DFT results

We ran rev-vdW-DF2 on the reaction SiH₄(a) + I(a) → SiH₃(a) + HI(a) on Si-terminated (112) tetragonal MoSi₂ precovered to 5.6 I per nm² (1.24 nm² cell) (remark: the surface itself rearranges; the search may have missed a lower arrangement of the layer) and found that its Si-H bond length in the transition state (breaking bond) is 1.74 Å, its H-I separation at the saddle point for the nascent bond is 2.12 Å, its ν_imag of the transition state (magnitude, slab frozen) is 603 cm-1, its q_Bader(ads) at the TS is -0.29 e and its ZPE correction to the forward barrier is -0.09 eV.
We ran rev-vdW-DF2 on the reaction SiH3CH3* → SiH2CH3* + H* on Co/Si-terminated CoSi(100) precovered with 1.9 (EtCp) per nm² (1.56 nm² cell) and found that its Si-H bond length in the transition state (breaking bond) is 2.57 Å, its ν_imag of the transition state (magnitude, slab frozen) is 415 cm-1, its q_Bader(ads) at the TS is -0.26 e and its ZPE correction to the forward barrier is -0.08 eV.
We ran rev-vdW-DF2 on the elementary step SiHCl₃* → SiCl₃* + H* on the Si termination of TaSi₂(101̄2) at 7.9 nm⁻² Cl precoverage (1.53 nm² cell) (remark: the surface itself rearranges; counts from the reactant's rearranged layer; the top may be too high, as its layer is in a higher form than the reactant's; may include a further rebuilding of the surface) and found that its Si-H bond length in the transition state (breaking bond) is 1.66 Å, its ν_imag of the transition state (magnitude, slab frozen) is 290 cm-1, its q_Bader(ads) at the TS is -0.22 e and its ZPE correction to the forward barrier is -0.10 eV.
We ran rev-vdW-DF2 on the dissociation of adsorbed Si₃H₈ into adsorbed SiH₃SiHSiH₃ and adsorbed H on the Si-terminated (111) surface of CoSi₂ precovered with 3.4 ethylcyclopentadienyl (EtCp) per nm² (1.49 nm² cell) (remark: the layer has a lower arrangement that the search missed) and found that its Si-H bond length in the transition state (breaking bond) is 1.74 Å, its ν_imag of the transition state (magnitude, slab frozen) is 186 cm-1, its q_Bader(ads) at the TS is -0.33 e and its ZPE correction to the forward barrier is -0.07 eV.
We ran rev-vdW-DF2 on the dissociation of adsorbed SiH into adsorbed H and Si on Ir(100) and found that its Si-H bond length in the transition state (breaking bond) is 1.56 Å, its ν_imag of the transition state (magnitude, slab frozen) is 842 cm-1, its q_Bader(ads) at the TS is 0.82 e and its ZPE correction to the forward barrier is -0.06 eV.